[DFT (LDA)] W₈SiC₃ (R-3m) (remark: doubtful: it includes the strain energy of another functional's geometry): formation energy = 0.3 eV/atom
[PET-OMat-S (machine-learned potential)] Co-Au-Cu-Bi compound CoAu₂CuBi₂ (C2/m): bulk modulus = 80 GPa